Computed values

- V3Fe in P4/mmm: r2SCAN interband ε2 (0.5 eV) 54, interband ε2 (0.75 eV) 53, interband ε2 (1 eV) 42, interband ε2 (1.25 eV) 37, interband ε2 (1.5 eV) 35, interband ε2 (2 eV) 25